Calculated properties

1. orthorhombic BaMgPt in No. 62: r²SCAN hyperbolic window width 0.00 eV, average interband ε₂ between 800 and 2500 nm 35